Calculated properties

Compound & Space group & Case & Method & Remark & Solute-vacancy binding energy (positive if they attract) [eV] \\
\hline
NiAl & Pm-3m & Na migration by the vacancy mechanism, on Ni's site, paired with a vacancy of Ni & RPBE on r2SCAN geometries & not checked against measurements & 0.10 \\